Cs2CoCrO4 (I-4) / r²SCAN+rVV10 / theoretical band-gap energy: 0.40 eV
TlBiO2 (C2/c) / DFT-r2SCAN / theoretical band-gap energy: 1.76 eV
GeI4 (I-43m) / DFT-HSE06 / theoretical band-gap energy: 1.96 eV
BiScSe3 (C2/m) / DFT-HSE06 / theoretical band-gap energy: 1.82 eV
ZrSb (P63/mmc) / DFT-r2SCAN / theoretical band-gap energy: 0.00 eV
Li6TaNbS8 (F-43m) / DFT-HSE06 / theoretical band-gap energy: 3.91 eV
tetragonal CsAuI3 perovskite / DFT-HSE06 / theoretical band-gap energy: 0.77 eV [measured: band gap = 1.31 eV (mixed-valence double perovskite, direct)]
BaP2N4 (Imm2) / DD-r²SCANH with spin-orbit coupling / theoretical band-gap energy: 5.89 eV
Be2(BO3)Br (C2) / DFT-r2SCAN / theoretical band-gap energy: 5.62 eV
chalcopyrite ZnGeAs2 (I-42d) / DFT-HSE06 / theoretical band-gap energy: 0.98 eV [measured: band gap = 1.15 eV]
CsKCo2O5 (R-3m) / r²SCAN+U / theoretical band-gap energy: 1.69 eV
RbNiZn4Sb2 (P4/mmm) / r²SCAN+rVV10 / theoretical band-gap energy: 0.00 eV
MgZn(CN2)2 (C2/m) / DFT-HSE06 / theoretical band-gap energy: 4.13 eV
Tl2Al4Te9 (C2/m) / DFT-HSE06 / theoretical band-gap energy: 1.51 eV
BaS2O7 (P2/c) / DFT-HSE06 / theoretical band-gap energy: 7.21 eV
Se6Br3Cl (P1) / DFT-HSE06 / theoretical band-gap energy: 2.20 eV